Compound	Symmetry	System	Method	Result
TiClI2	Ama2	neutral Cl vacancy, 32-atom cell	r²SCAN+D3(BJ)	density of electronic states g(E) within roughly 0.4 eV on either side of the Fermi level 0.402 states/eV per atom; spin polarisation in the vicinity of the Fermi level 87.78 %; net spin magnetisation per cell 9 Bohr magnetons; maximum local spin moment 1.060 Bohr magnetons
Ba3Zn4Ga2	C2/m	gallium-site germanium (Ge(Ga)), Ge doping level: 16.7%	DFT-PBEsol	density of electronic states g(E) within roughly 0.4 eV on either side of the Fermi level 0.823 states/eV per atom
TiS	P-6m2	Cl substituting for S, 1 in 27	MS-PBEl	density of electronic states g(E) within roughly 0.4 eV on either side of the Fermi level 0.272 states/eV per atom
In5GaP2Sb4	P1	Sn substituting for In (site 3 of 5), 1 in 10	optB88-vdW	density of electronic states g(E) within roughly 0.4 eV on either side of the Fermi level 0.161 states/eV per atom
Sc3ZnO	P6_3/m	-	DFT (LDA)	density of electronic states g(E) within roughly 0.4 eV on either side of the Fermi level 0.857 states/eV per atom
Y3CoTe	P2_1/m	-	DFT-PBEsol	density of electronic states g(E) within roughly 0.4 eV on either side of the Fermi level 0.948 states/eV per atom
Pt6AgAu3Cu4	P1	-	DFT-PBEsol	density of electronic states g(E) within roughly 0.4 eV on either side of the Fermi level 0.660 states/eV per atom; energy of mixing ΔE_mix (reference states: Pt3Ag2Cu2 and Pt3Au2Cu2, both in space group C2/m) -2.195 meV/atom
φ-AgIn2	I4/mcm	Sc substituting for Ag, 1 in 8	DFT-PBEsol	density of electronic states g(E) within roughly 0.4 eV on either side of the Fermi level 0.431 states/eV per atom
Ca2MgAu	P4/mmm	-	DFT-HSE06	density of electronic states g(E) within roughly 0.4 eV on either side of the Fermi level 0.598 states/eV per atom
Ta2MoN3	Pmc21	-	DFT-PBEsol	density of electronic states g(E) within roughly 0.4 eV on either side of the Fermi level 0.415 states/eV per atom
NbNiB	P-62m	nickel-site iron (Fe(Ni)), 1 of 9 replaced	DFT-HSE06	density of electronic states g(E) within roughly 0.4 eV on either side of the Fermi level 0.298 states/eV per atom; spin polarisation in the vicinity of the Fermi level -2.17 %; net spin magnetisation per cell 2.026 Bohr magnetons; maximum local spin moment 2.494 Bohr magnetons
Mg4CuIn	C2/c	-	DFT-r2SCAN	density of electronic states g(E) within roughly 0.4 eV on either side of the Fermi level 0.338 states/eV per atom
V3N2	R-3c	-	r²SCAN+rVV10	density of electronic states g(E) within roughly 0.4 eV on either side of the Fermi level 0.649 states/eV per atom
Au7CuIn2Sb2	Fmmm	-	DFT-PBEsol	density of electronic states g(E) within roughly 0.4 eV on either side of the Fermi level 0.379 states/eV per atom
V2Nb3Ta2C7	R3m	-	BEEF-vdW	density of electronic states g(E) within roughly 0.4 eV on either side of the Fermi level 0.435 states/eV per atom
IrCo6Pt	Pmmm	neutral Co vacancy (site 3 of 3), 32-atom cell	DFT-r2SCAN	density of electronic states g(E) within roughly 0.4 eV on either side of the Fermi level 0.931 states/eV per atom; spin polarisation in the vicinity of the Fermi level -57.80 %; net spin magnetisation per cell 48.04 Bohr magnetons; maximum local spin moment 2.035 Bohr magnetons
Ruddlesden–Popper Sr3V2O7	I4/mmm	K substituting for Sr (9-fold site), 1 in 12	DFT-r2SCAN	density of electronic states g(E) within roughly 0.4 eV on either side of the Fermi level 0.268 states/eV per atom; spin polarisation in the vicinity of the Fermi level 87.68 %; net spin magnetisation per cell 6.949 Bohr magnetons; maximum local spin moment 0.828 Bohr magnetons
Y3Ir2Pd	Cmmm	neutral vacant iridium site (Va(Ir)), periodic cell with 24 atoms	DFT-HSE06	density of electronic states g(E) within roughly 0.4 eV on either side of the Fermi level 0.398 states/eV per atom
Si6C5Ge	P-4m2	neutral Li interstitial, 48-atom cell	TM	density of electronic states g(E) within roughly 0.4 eV on either side of the Fermi level 0.100 states/eV per atom
Cs2HgF6	Fm-3m	neutral Cs interstitial, 36-atom cell	MS-B86bl	density of electronic states g(E) within roughly 0.4 eV on either side of the Fermi level 0.552 states/eV per atom
CaMnAsH	P4/nmm	neutral vacant hydrogen site (Va(H)), periodic cell with 32 atoms	DFT (LDA)	density of electronic states g(E) within roughly 0.4 eV on either side of the Fermi level 0.619 states/eV per atom; spin polarisation in the vicinity of the Fermi level -17.91 %; net spin magnetisation per cell 29.85 Bohr magnetons; maximum local spin moment 3.891 Bohr magnetons
LaZnSn	P6_3/mmc	-	MS-PBEl	density of electronic states g(E) within roughly 0.4 eV on either side of the Fermi level 0.256 states/eV per atom
Hf3AlN	Cmcm	hafnium-site calcium (Ca(Hf)) (14-fold site), Ca doping level: 8.33%	DFT-r2SCAN	density of electronic states g(E) within roughly 0.4 eV on either side of the Fermi level 0.466 states/eV per atom
TiNi3Si8	R-3m	-	DFT (LDA)	density of electronic states g(E) within roughly 0.4 eV on either side of the Fermi level 0.402 states/eV per atom